formula; space group; case; method; remark; formation energy from the elements [eV/atom]; measured
InTi3O6; R3, rhombohedral; -; SevenNet-l3i5 (machine-learned potential); -; -2.52; -
ordered Na0.5Li0.5Ga4; C2/m, monoclinic; -; LDA; doubtful: it includes the strain energy of another functional's geometry; -0.14; -
scandium orthoaluminate; R3c, rhombohedral; -; SevenNet-0+D3(BJ) (machine-learned potential); -; -3.37; -
Mn2Dy2TmSi3; Cmcm, orthorhombic; -; PBE; -; -0.63; -
Ti2HfGeO8; Pmm2, orthorhombic; -; revTPSS; doubtful: it includes the strain energy of another functional's geometry; -2.78; -
hafnium(III) nitride; P63/mmc, hexagonal; P63/mmc before relaxation; LDA; doubtful: it includes the strain energy of another functional's geometry; -2.23; HfN (B1, Fm-3m): formation enthalpy -88.2 kcal/mol (298 K)
lanthanum yttriate; P3m1, trigonal; -; PBE; -; -3.49; -
Ta3Nb2P5; Cm; -; PBEsol; -; -1.05; -
MoTiSe2Te2; Pm, monoclinic; -; r2SCAN+rVV10; doubtful: it includes the strain energy of another functional's geometry; -0.63; -
ordered Nb0.5Ta0.5Al5; R-3, rhombohedral; -; PBEsol; -; -0.22; -
Zr4Hf2CP5; P3m1, trigonal; -; PBEsol; -; -1.29; -
Al8Ag2PtRu; C2, monoclinic; -; PBE; -; -0.24; -
ordered Ba0.8Sr0.2ZrO3; Cmmm, orthorhombic; -; PBEsol; doubtful: it includes the strain energy of another functional's geometry; -3.52; -
ZnCuMg2O4; Amm2, orthorhombic; -; PBEsol; doubtful: it includes the strain energy of another functional's geometry; -1.75; -
barium ferroniobate; P4/mmm, tetragonal; -; PBE; -; -2.48; -
CdHgZnSe3; Imm2; -; LDA; -; -0.45; -
ordered SrHf0.5Ti0.5O3; C2/m, monoclinic; -; LDA; -; -3.88; -
AgNiMn2; P4/mmm, tetragonal; -; PET-OMat-S (machine-learned potential); -; 0.11; -
Ru2Al3; P63/mmc; -; PBE; -; -0.18; -
NiCo2Rh; P3m1, trigonal; -; r2SCAN; doubtful: it includes the strain energy of another functional's geometry; 0.03; -
ReScC2; P63/mmc, hexagonal; -; PBEsol; -; -0.41; -
ordered In0.5Al0.5P0.25As0.75; Pmm2, orthorhombic; -; SevenNet-l3i5 (machine-learned potential); -; -0.38; -
Ga2AsBr; P-6m2, hexagonal; -; rev-vdW-DF2; -; -0.25; -
ordered PdNiGe0.5Si1.5; Pm, monoclinic; -; PBEsol; -; -0.54; -
WMoCuAl5; P4/mmm; -; LDA; -; -0.22; -
AlCu3Pd3Fe; P-4m2, tetragonal; -; optB86b-vdW; doubtful: it includes the strain energy of another functional's geometry; -0.22; -
AlPAs2; P-3m1; -; r2SCAN; doubtful: it includes the strain energy of another functional's geometry; -0.05; -
Sb3B5N8; P3m1, trigonal; -; PBE+D3(BJ); -; 0.17; -
AlB2N3; Fmm2, orthorhombic; -; LDA; doubtful: it includes the strain energy of another functional's geometry; -1.27; -
AgNb; Pmma, orthorhombic; -; PBEsol; -; 0.24; -
BaMnAu2; P4/mmm; -; SevenNet-l3i5 (machine-learned potential); -; -0.22; -
AlInO3; R3m, rhombohedral; -; PBEsol; -; -1.96; -